DFT results

The reaction O-H* + MoOF4 → O-MoOF3* + HF on a-SiO2 slab with 4.1 surface OH per nm² (1.45 nm² cell, gas at 10 Pa) was studied in transition-state theory on r²SCAN+rVV10 (remark: this method missed its lab check on sticking probabilities; one patch of a glass that a learned potential made; the slab has a lower form), where its log10 of the net turnover frequency in s⁻¹ at 150 °C, neglecting competing reactions equals 4.3, its log10 of the net turnover frequency in s⁻¹ at 250 °C, neglecting competing reactions equals 4.2, its log10 of the net turnover frequency in s⁻¹ at 350 °C, neglecting competing reactions equals 3.9 and its log10 of the net turnover frequency in s⁻¹ at 450 °C, neglecting competing reactions equals 3.4.

The reaction [C6H4N3]* + Ru(tmm)(CO)3 → [C6H4N3]Ru(tmm)(CO)2* + CO (Ru(tmm)(CO)3 = tricarbonyl(trimethylenemethane)ruthenium) at a full inhibitor layer of benzotriazole (bound by benzotriazole + NH2* → C6H4N3* + NH3; 3.4 per nm²), less one molecule per cell, on a-Si3N4 slab terminated by NH2 (4.3 nm⁻²) and NH (4.3 nm⁻²) (1.16 nm² cell, gas at 10 Pa) was studied in transition-state theory on rev-vdW-DF2//r²SCAN+rVV10 (remark: not checked against measurements; from a constrained structure, not a true saddle; its edge-sharing tetrahedra may be unusually reactive; one patch of a glass that a learned potential made; the slab has a lower form; with estimated vibrations), where its log10 of the net turnover frequency in s⁻¹ at 150 °C, neglecting competing reactions equals -17.3, its log10 of the net turnover frequency in s⁻¹ at 250 °C, neglecting competing reactions equals -14.0 and its log10 of the net turnover frequency in s⁻¹ at 350 °C, neglecting competing reactions equals -11.8.

The reaction OH* + HCOOH → O2CH* + H2O on a-HfO2 slab with 6.7 surface OH per nm² (1.19 nm² cell, gas at 10 Pa) was studied in transition-state theory on rev-vdW-DF2//r²SCAN+rVV10 (remark: this method missed its lab check on sticking probabilities; an upper limit; no saddle was found; one patch of a glass that a learned potential made), where its log10 of the net turnover frequency in s⁻¹ at 150 °C, neglecting competing reactions equals 4.6, its log10 of the net turnover frequency in s⁻¹ at 250 °C, neglecting competing reactions equals 4.5, its log10 of the net turnover frequency in s⁻¹ at 350 °C, neglecting competing reactions equals 4.5 and its log10 of the net turnover frequency in s⁻¹ at 450 °C, neglecting competing reactions equals 4.5.

Within transition-state theory on optB88-vdW//r²SCAN+rVV10, the reaction [C2H3O2]* + Mo(NtBu)2(NMe2)2 → NMe2* + [C2H3O2]Mo(NtBu)2(NMe2)* (Mo(NtBu)2(NMe2)2 = bis(tert-butylimido)bis(dimethylamido)molybdenum) at a full inhibitor layer of acetic acid (bound by AcOH → C2H3O2* + ½ H2; 7.4 per nm²) on bare W(110) surface (1.48 nm² cell, gas at 10 Pa) (remark: not checked against measurements; from a constrained structure, not a true saddle; the final products' energy is unknown; with estimated vibrations) is found to have a log10 of the net turnover frequency in s⁻¹ at 150 °C, neglecting competing reactions of -80.4, a log10 of the net turnover frequency in s⁻¹ at 250 °C, neglecting competing reactions of -66.3 and a log10 of the net turnover frequency in s⁻¹ at 350 °C, neglecting competing reactions of -56.7.

The reaction [C4H11O3Si]* + Ru(tmm)(CO)3 → [C4H11O3Si]Ru(tmm)(CO)2* + CO (Ru(tmm)(CO)3 = tricarbonyl(trimethylenemethane)ruthenium) at a full inhibitor layer of butyltrihydroxysilane (bound by Si(nBu)(OH)3 → SiC4H11O3* + ½ H2; 5.6 per nm²), less one molecule per cell, on clean TiN(100) (1.78 nm² cell, gas at 10 Pa) was studied in transition-state theory on optB88-vdW//r²SCAN+rVV10 (remark: not checked against measurements; from a constrained structure, not a true saddle; the final products' energy is unknown; with estimated vibrations), where its log10 of the net turnover frequency in s⁻¹ at 150 °C, neglecting competing reactions equals -42.9, its log10 of the net turnover frequency in s⁻¹ at 250 °C, neglecting competing reactions equals -35.2 and its log10 of the net turnover frequency in s⁻¹ at 350 °C, neglecting competing reactions equals -29.9.

Within transition-state theory on optB88-vdW//r²SCAN+rVV10, the reaction [C5H4N]* + HfI4 → I* + [C5H4N]HfI3* at a full inhibitor layer of pyridine (bound by pyridine → C5H4N* + ½ H2; 4.7 per nm²), less one molecule per cell, on bare Cu(111) surface (1.48 nm² cell, gas at 10 Pa) (remark: not checked against measurements; a higher saddle may lie on the way; a product has no bond to the surface, and might desorb; the product can fall back, so it assumes a further step that takes 1 s; with estimated vibrations) is found to have a log10 of the net turnover frequency in s⁻¹ at 150 °C, neglecting competing reactions of 4.0, a log10 of the net turnover frequency in s⁻¹ at 250 °C, neglecting competing reactions of 3.2 and a log10 of the net turnover frequency in s⁻¹ at 350 °C, neglecting competing reactions of 0.4.

The reaction O-H* + HfCl4 → O-HfCl3* + HCl at a full inhibitor layer of acetylacetone (enol) (bound by Hacac + OH* → C5H7O2* + H2O; 2.0 per nm²) on a-TiO2 slab with 4.1 surface OH per nm² (1.46 nm² cell, gas at 10 Pa) was studied in transition-state theory on rev-vdW-DF2//r²SCAN+rVV10 (remark: not checked against measurements; one patch of a glass that a learned potential made; with estimated vibrations), where its log10 of the net turnover frequency in s⁻¹ at 150 °C, neglecting competing reactions equals 4.0, its log10 of the net turnover frequency in s⁻¹ at 250 °C, neglecting competing reactions equals 4.1 and its log10 of the net turnover frequency in s⁻¹ at 350 °C, neglecting competing reactions equals 4.1.

Within transition-state theory on rev-vdW-DF2//r²SCAN+rVV10, the reaction HfCp(NMe2)3 → Hf(C5H5)(NMe2)2* + NMe2* (HfCp(NMe2)3 = (cyclopentadienyl)tris(dimethylamido)hafnium) at a full inhibitor layer of methanethiol (bound by MeSH → CH3S* + ½ H2; 6.3 per nm²), less one molecule per cell, on bare Ru(0001) (1.57 nm² cell, gas at 10 Pa) (remark: not checked against measurements; the inhibitors move aside, over an unknown barrier; the product can fall back, so it assumes a further step that takes 1 s; with estimated vibrations) is found to have a log10 of the net turnover frequency in s⁻¹ at 150 °C, neglecting competing reactions of -38.4, a log10 of the net turnover frequency in s⁻¹ at 250 °C, neglecting competing reactions of -35.0 and a log10 of the net turnover frequency in s⁻¹ at 350 °C, neglecting competing reactions of -32.6.

Within transition-state theory on r²SCAN+rVV10, the reaction Ru(EtCp)2 → Ru(EtCp)* + EtCp* (Ru(EtCp)2 = bis(ethylcyclopentadienyl)ruthenium) at a full inhibitor layer of acetylacetone (enol) (bound by Hacac → C5H7O2* + ½ H2; 3.3 per nm²) on bare Mo(110) (1.54 nm² cell, gas at 10 Pa) (remark: not checked against measurements; a surface atom is drawn up, over an unknown barrier; from a constrained structure, not a true saddle; the final products' energy is unknown; with estimated vibrations) is found to have a log10 of the net turnover frequency in s⁻¹ at 150 °C, neglecting competing reactions of -71.9, a log10 of the net turnover frequency in s⁻¹ at 250 °C, neglecting competing reactions of -58.5 and a log10 of the net turnover frequency in s⁻¹ at 350 °C, neglecting competing reactions of -49.3.

Within transition-state theory on HSE06-D3(BJ)//r²SCAN+rVV10, the reaction Hacac → acac* + H* (by O-H scission; Hacac = acetylacetone (enol)) on amorphous MoO3 with 4.1 OH per nm² (a model of molybdenum's native oxide) (1.46 nm² cell, gas at 10 Pa) (remark: r2SCAN+rVV10 missed its lab check on sticking probabilities; a structure isn't fully relaxed; one patch of a glass that a learned potential made; the product can fall back, so it assumes a further step that takes 1 s; the product is barely a minimum; with estimated vibrations) is found to have a log10 of the net turnover frequency in s⁻¹ at 150 °C, neglecting competing reactions of -8.4, a log10 of the net turnover frequency in s⁻¹ at 250 °C, neglecting competing reactions of -9.6, a log10 of the net turnover frequency in s⁻¹ at 350 °C, neglecting competing reactions of -10.3 and a log10 of the net turnover frequency in s⁻¹ at 450 °C, neglecting competing reactions of -10.9.

Within transition-state theory on rev-vdW-DF2//r²SCAN+rVV10, the reaction O-H* + MoO2Cl2 → O-MoO2Cl* + HCl at a full inhibitor layer of hexamethyldisilazane (bound by SiMe3(NHSiMe3) + H* → SiC3H9* + SiC3H11N; 2.7 per nm²), less one molecule per cell, on a-Al2O3 slab with 7.2 surface OH per nm² (1.11 nm² cell, gas at 10 Pa) (remark: not checked against measurements; one patch of a glass that a learned potential made; the slab has a lower form; with estimated vibrations) is found to have a log10 of the net turnover frequency in s⁻¹ at 250 °C, neglecting competing reactions of -1.6, a log10 of the net turnover frequency in s⁻¹ at 400 °C, neglecting competing reactions of -1.4 and a log10 of the net turnover frequency in s⁻¹ at 550 °C, neglecting competing reactions of -1.2.

The reaction [C4H9S]* + Hf(NMe2)4 → NMe2* + [C4H9S]Hf(NMe2)3 (Hf(NMe2)4 = tetrakis(dimethylamido)hafnium) at a full inhibitor layer of butanethiol (bound by BuSH + OH* → C4H9S* + H2O; 3.1 per nm²), less one molecule per cell, on a-Ta2O5 slab with 4.7 surface OH per nm² (1.27 nm² cell, gas at 10 Pa) was studied in transition-state theory on HSE06-D3(BJ)//r²SCAN+rVV10 (remark: not checked against measurements; no saddle was found; one patch of a glass that a learned potential made; the products lie above the transition state; the slab has a lower form; with estimated vibrations), where its log10 of the net turnover frequency in s⁻¹ at 150 °C, neglecting competing reactions equals 4.1, its log10 of the net turnover frequency in s⁻¹ at 250 °C, neglecting competing reactions equals 4.1 and its log10 of the net turnover frequency in s⁻¹ at 350 °C, neglecting competing reactions equals 3.6.

The reaction MoO2Cl2 → MoOCl* + O* + Cl* (in which further bonds part too, opening one of the surface's Si-Si bonds, with one of its O inserted into a bond of the surface) on Si(100)-(2×1):Cl with one Cl per dimer atom (1.18 nm² cell, gas at 10 Pa) was studied in transition-state theory on rev-vdW-DF2//r²SCAN+rVV10 (remark: this method missed its lab check on sticking probabilities; a lower path may exist; a structure isn't fully relaxed; its electronic state is in doubt; other bonds change too; the product can fall back, so it assumes a further step that takes 1 s; the saddle may be that of another motion; with estimated vibrations), where its log10 of the net turnover frequency in s⁻¹ at 150 °C, neglecting competing reactions equals -28.6, its log10 of the net turnover frequency in s⁻¹ at 250 °C, neglecting competing reactions equals -25.8, its log10 of the net turnover frequency in s⁻¹ at 350 °C, neglecting competing reactions equals -23.9 and its log10 of the net turnover frequency in s⁻¹ at 450 °C, neglecting competing reactions equals -22.5.

Within transition-state theory on optB88-vdW//r²SCAN+rVV10, the reaction Ru(tmm)(CO)3 → Ru(tmm)(CO)2* + CO (Ru(tmm)(CO)3 = tricarbonyl(trimethylenemethane)ruthenium) at a full inhibitor layer of (dimethylamino)trimethylsilane (bound by SiMe3(NMe2) + H* → SiC3H9* + C2H7N; 2.5 per nm²), less one molecule per cell, on disordered RuO2 on Ru(0001) with an OH density of 3.8 nm⁻² (ruthenium native-oxide model) (1.57 nm² cell, gas at 10 Pa) (remark: not checked against measurements; from a constrained structure, not a true saddle; its electronic state is in doubt; one patch of a glass that a learned potential made; the true top may be higher; with estimated vibrations) is found to have a log10 of the net turnover frequency in s⁻¹ at 150 °C, neglecting competing reactions of -5.9, a log10 of the net turnover frequency in s⁻¹ at 250 °C, neglecting competing reactions of -5.0 and a log10 of the net turnover frequency in s⁻¹ at 350 °C, neglecting competing reactions of -4.4.